DFT results

When Eu₃(BH₄)₃(BO₃) (Cmc2₁) is calculated with r2SCAN meta-GGA, the calculated electronic band gap is 0.5 eV.